First-principles data

When tetragonal Pt$_{6}$VSc (P4/mmm) is calculated with r²SCAN, the DOS at the Fermi level is 0.58 per eV per atom. When KSr3PtO6 (R-3c) is calculated with r²SCAN, the ⟨μ$_{spin}$(Pt)⟩ including induced moments is 0.99 μ_B. We ran r²SCAN on CoInAs (Pmn21) and found that its unscreened Drude plasma frequency ħω_p is 3.03 eV, its smallest eigenvalue of the unscreened plasma frequency tensor is 1.68 eV, its lowest plasmon energy ħω_pl is 14.68 eV, its solar absorptance at zero transmittance is 46 %, its visible light transmittance of a 10 nm film is 18 % and its hyperbolic bandwidth is 0.22 eV. When tetragonal AuCuSrP (P4/nmm) is calculated with r²SCAN, the abs(C$_{Q}$) for Cu is 8.01 MHz, the Cu NQR frequency ν$_{NQR}$ (highest line) is 4.01 MHz, the electric field gradient V$_{zz}$ at P is -1.26 ×10²¹ V/m² and the P quadrupolar asymmetry parameter η$_{Q}$ is 0.00.